Simulation summary

[r2SCAN+SOC] Zr5In (P-62m), Hf substituting for Zr (next to 2 In and 10 Zr), 1 in 30 (remark: doubtful: it includes the strain energy of another functional's geometry): substitutional energy = 0.08 eV
[HSE06] NaCl-type ScS, Na substituting for Sc, 1 in 16 (remark: doubtful: it includes the strain energy of another functional's geometry): substitutional energy = 0.35 eV
[r2SCAN+rVV10] cubic CaB12Sn (Fm-3m, #225), Al_B defect, 1 in 48: substitutional energy = 3.14 eV
[r²SCAN] cubic tin ditelluride (Pa-3, #205), Se_Te defect, 1 in 16: substitutional energy = -0.35 eV
[LDA] monoclinic InBiO4 (P2/c, #13), Ga_In defect, 1 in 4 (remark: doubtful: it includes the strain energy of another functional's geometry): substitutional energy = -0.40 eV
[LDA] orthorhombic Cd5ZnS4Se2 (Pmm2, #25), Al_Cd defect (next to 2 S and 2 Se), 1 in 20 (remark: doubtful: it includes the strain energy of another functional's geometry): substitutional energy = -0.33 eV
[r²SCAN] L12 NbRu3 (Pm-3m), Rh substituting for Nb, 1 in 8 (remark: doubtful): substitutional energy = 1.35 eV
[PBEsol] hexagonal NbNiB (P-62m, #189), Co_Ni defect, 1 in 9: substitutional energy = -0.04 eV
[r2SCAN+rVV10] monoclinic PtNiCu3 (C2, #5), Pd_Ni defect, 1 in 7 (remark: doubtful: it includes the strain energy of another functional's geometry): substitutional energy = -0.41 eV
[PET-OMat-S (machine-learned potential)] antiferrodistortive strontium titanium trioxide, Mg_Sr defect, 1 in 8: substitutional energy = 2.70 eV
[r²SCAN] orthorhombic Sr2Pt4Zn3Ga (C222, #21), Au_Zn defect (4-fold site), 1 in 9: substitutional energy = 0.66 eV
[rVV10] triclinic Mo3ReS6Te2 (P1, #1), As_S defect (site 6 of 6), 1 in 12: substitutional energy = 0.81 eV
[rev-vdW-DF2] Hf2Zr2NbN5 (C2), W substituting for Zr (site 1 of 2), 1 in 6 (remark: doubtful: it includes the strain energy of another functional's geometry): substitutional energy = 3.54 eV
[PBEsol] AlB2-type MgB2 (P6/mmm), Ru substituting for Mg, 1 in 18: substitutional energy = -0.61 eV
[r2SCAN+SOC] orthorhombic Sc4ZrNi2Bi (Fmmm, #69), Mg_Bi defect, 1 in 4 (remark: doubtful: it includes the strain energy of another functional's geometry): substitutional energy = 2.15 eV
[r²SCAN] monoclinic Pb3Sn2S4Se (C2, #5), Cu_Pb defect (site 3 of 3), 1 in 15: substitutional energy = 1.23 eV